{"formula": "Pb4CdS5", "sg": "I4", "xc": "r²SCAN", "a-axis lattice constant [Å]": 9.260, "cell parameter along the c axis [Å]": 5.973}